Calculated properties

r2SCAN+rVV10 gives the reaction O-H* + Hf(NMe2)4 → O-Hf(NMe2)3* + HNMe2 (Hf(NMe2)4 = tetrakis(dimethylamido)hafnium) at a full inhibitor layer of butanethiol (bound by BuSH + OH* → C4H9S* + H2O; 3.8 per nm²), less one molecule per cell, on model ruthenium native oxide, disordered RuO₂ on Ru(0001), OH density 3.8 per nm² (surface cell area 1.57 nm²) (remark: not checked against measurements; an unconfirmed saddle; its electronic state is in doubt; one patch of a glass that a learned potential made; the reference layer relaxed to a lower form) a transition-state level, with the zero of energy at the separated reactants of 0.09 eV and an increase in TS energy caused by the inhibitor, relative to the uninhibited surface, each at its best site of 3.42 eV.

rev-vdW-DF2//r2SCAN+rVV10 gives the reaction O-H* + Hf(OiPr)4 → O-Hf(OiPr)3* + iPrOH (Hf(OiPr)4 = tetraisopropoxohafnium) at a full inhibitor layer of bis(dimethylamino)dimethylsilane (bound by SiMe2(NMe2)2 + H* → SiC4H12N* + C2H7N; 1.7 per nm²), less one molecule per cell, on amorphous HfO₂ surface bearing 6.7 OH groups per nm² (surface cell area 1.19 nm²) (remark: not checked against measurements; one patch of a glass that a learned potential made) a transition-state level, with the zero of energy at the separated reactants of -1.17 eV, an increase in TS energy caused by the inhibitor, relative to the uninhibited surface, each at its best site of 0.96 eV, a reaction energy to the adsorbed products, relative to the separated reactants of -1.73 eV and a ΔE_rxn (separated reactants → separated products) of -1.10 eV.

ωB97M-V//r2SCAN+rVV10 gives the reaction Ru(tmm)(CO)3 → Ru(tmm)(CO)2* + CO (Ru(tmm)(CO)3 = tricarbonyl(trimethylenemethane)ruthenium) at a full inhibitor layer of 1,2-ethanedithiol (bound by ethanedithiol + NH2* → C2H5S2* + NH3; 3.4 per nm²), less one molecule per cell, on NH₂/NH-terminated amorphous Si₃N₄ (4.3 NH₂/nm², 4.3 NH/nm²) (surface cell area 1.16 nm²) (remark: not checked against measurements; an unconfirmed saddle; its edge-sharing tetrahedra may be unusually reactive; one patch of a glass that a learned potential made; the reference layer relaxed to a lower form; the slab has a lower form) a transition-state level, with the zero of energy at the separated reactants of 1.15 eV and an increase in TS energy caused by the inhibitor, relative to the uninhibited surface, each at its best site of 0.30 eV.

optB88-vdW//r2SCAN+rVV10 gives the reaction SiH(NMe2)3 → Si(NMe2)3* + H* (SiH(NMe2)3 = tris(dimethylamino)silane) at a full inhibitor layer of butanethiol (bound by BuSH → C4H9S* + ½ H2; 6.1 per nm²), less one molecule per cell, on bare copper(111) (surface cell area 1.48 nm²) (remark: not checked against measurements; a surface atom is drawn up, over an unknown barrier; from a constrained structure, not a true saddle) a transition-state level, with the zero of energy at the separated reactants of 2.45 eV, an activation energy E_a referenced to the adsorbed state of 3.17 eV and an increase in TS energy caused by the inhibitor, relative to the uninhibited surface, each at its best site of 3.08 eV.

rev-vdW-DF2//r2SCAN+rVV10 gives the reaction [C7H6O]* + Ru(tmm)(CO)3 → [C7H6O]Ru(tmm)(CO)2* + CO (Ru(tmm)(CO)3 = tricarbonyl(trimethylenemethane)ruthenium) at a full inhibitor layer of benzaldehyde (bound by benzaldehyde → benzaldehyde*; 2.2 per nm²), less one molecule per cell, on TiN (100), bare (surface cell area 1.78 nm²) (remark: not checked against measurements; from a constrained structure, not a true saddle) a transition-state level, with the zero of energy at the separated reactants of 0.73 eV and an activation energy E_a referenced to the adsorbed state of 1.48 eV.

r2SCAN+rVV10 gives the reaction Hf(NMe2)4 → Hf(NMe2)3* + NMe2* (Hf(NMe2)4 = tetrakis(dimethylamido)hafnium) at a full inhibitor layer of (dimethylamino)dimethyl(octyl)silane (bound by SiMe2(nOct)(NMe2) → SiC11H26N* + CH3*; 1.3 per nm²) on bare tungsten(110) (surface cell area 1.48 nm²) (remark: not checked against measurements; an unconfirmed saddle; the inhibitors move aside, over an unknown barrier) a transition-state level, with the zero of energy at the separated reactants of 1.21 eV, an activation energy E_a referenced to the adsorbed state of 1.97 eV and an increase in TS energy caused by the inhibitor, relative to the uninhibited surface, each at its best site of 4.80 eV.

optB88-vdW//r2SCAN+rVV10 predicts that the reaction Ru(EtCp)2 → C14H17Ru* + H* (by C-H scission; Ru(EtCp)2 = bis(ethylcyclopentadienyl)ruthenium) at a full inhibitor layer of acetone (bound by acetone → C3H5O* + ½ H2; 4.4 per nm²) on bare ruthenium(0001) (surface cell area 1.57 nm²) (remark: not checked against measurements; a spectator ligand has slipped on or left its metal; an unconfirmed saddle; the inhibitors move aside, over an unknown barrier) has a transition-state level, with the zero of energy at the separated reactants of 2.16 eV, an activation energy E_a referenced to the adsorbed state of 3.10 eV and an increase in TS energy caused by the inhibitor, relative to the uninhibited surface, each at its best site of 3.84 eV.

RPBE//r2SCAN+rVV10 gives the reaction C5H7O2* + H2O → Hacac + OH* at a full inhibitor layer of acetylacetone (enol) (bound by Hacac → C5H7O2* + H*; 2.6 per nm²) on bare C54-TiSi2(001) (1.57 nm² cell) (remark: r2SCAN+rVV10 missed its lab check on layers' densities and losses; the slab has a lower form) a transition-state level, with the zero of energy at the separated reactants of 0.28 eV and a ΔE_rxn (separated reactants → separated products) of 0.34 eV.